Calculations on melt-quenched amorphous ITZO (Sn:Zn:In = 58:23:19) with r²SCAN+rVV10 (remark: a learned potential made the glass) yield a harmonic specific heat at 500 K of 0.453 J g⁻¹ K⁻¹ and a harmonic specific heat at 600 K of 0.467 J g⁻¹ K⁻¹.
Calculations on amorphous iron-silicon-boron (76 at.% Fe, 8 at.% Si and 16 at.% B) with r2SCAN (remark: a learned potential made the glass) yield a harmonic specific heat at 500 K of 0.507 J g⁻¹ K⁻¹ and a harmonic specific heat at 600 K of 0.516 J g⁻¹ K⁻¹.
Calculations on amorphous Si63Ge25Zr12 oxide with r²SCAN+rVV10 (remark: a learned potential made the glass; the cells have voids) yield a harmonic specific heat at 100 K of 0.235 J g⁻¹ K⁻¹, a harmonic specific heat at 150 K of 0.357 J g⁻¹ K⁻¹, a harmonic specific heat at 200 K of 0.455 J g⁻¹ K⁻¹, a harmonic specific heat at 250 K of 0.537 J g⁻¹ K⁻¹, a harmonic specific heat at 300 K of 0.604 J g⁻¹ K⁻¹ and a harmonic specific heat at 400 K of 0.704 J g⁻¹ K⁻¹.
Calculations on amorphous Hf53Zr26Al13Ba8 oxynitride with 28% N with r²SCAN+rVV10 (remark: a learned potential made the glass) yield a harmonic specific heat at 500 K of 0.369 J g⁻¹ K⁻¹ and a harmonic specific heat at 600 K of 0.381 J g⁻¹ K⁻¹.
With r2SCAN, we obtain for amorphous iron-tungsten-boron (75 at.% Fe, 10 at.% W and 15 at.% B) (remark: a learned potential made the glass) a harmonic specific heat at 500 K of 0.380 J g⁻¹ K⁻¹ and a harmonic specific heat at 600 K of 0.385 J g⁻¹ K⁻¹.
Calculations on melt-quenched amorphous Hf23.3Sc9.2Si5.6Al2O29.9N29.9 with r²SCAN+rVV10 (remark: a learned potential made the glass) yield a harmonic specific heat at 500 K of 0.382 J g⁻¹ K⁻¹ and a harmonic specific heat at 600 K of 0.398 J g⁻¹ K⁻¹.
Calculations on melt-quenched amorphous Si24.7Ca10.9B6.3O35.5N22.7 with r²SCAN+rVV10 (remark: a learned potential made the glass) yield a harmonic specific heat at 100 K of 0.258 J g⁻¹ K⁻¹, a harmonic specific heat at 150 K of 0.409 J g⁻¹ K⁻¹, a harmonic specific heat at 200 K of 0.536 J g⁻¹ K⁻¹, a harmonic specific heat at 250 K of 0.642 J g⁻¹ K⁻¹, a harmonic specific heat at 300 K of 0.730 J g⁻¹ K⁻¹ and a harmonic specific heat at 400 K of 0.862 J g⁻¹ K⁻¹.
With r²SCAN+rVV10, we obtain for melt-quenched amorphous Nb-Ta-Hf-O (cation ratio Nb:Ta:Hf = 45:33:22) (remark: a learned potential made the glass) a harmonic specific heat at 500 K of 0.417 J g⁻¹ K⁻¹ and a harmonic specific heat at 600 K of 0.432 J g⁻¹ K⁻¹.